Simulation summary

| compound | case | functional | remark | lg of the uptake rate on surface-oxidised TiN relative to that on SiO2, at 150 °C | lg of the uptake rate on surface-oxidised TiN relative to that on SiO2, at 250 °C | lg of the uptake rate on surface-oxidised TiN relative to that on SiO2, at 350 °C |
|---|---|---|---|---|---|---|
| TiN(111) bearing a full monolayer of O on the next N sites, one third of them capped with H, vs. amorphous SiO2 at 4.1 OH/nm² | initial uptake of HfCl4 after the inhibitor trimethoxy(propyl)silane (100 Pa; a full layer wherever it stays), precursor partial pressure 10 Pa | transition-state theory on r²SCAN+rVV10 (no better than guessing on published processes) | this method missed its lab check on sticking probabilities; first steps on ideal surfaces, not a film's selectivity; one patch of a glass that a learned potential made; the slab has a lower form; this approach missed its lab check on selectivity; uptake on oxidised TiN may be too high | -5.7 | -5.7 | 0.0 |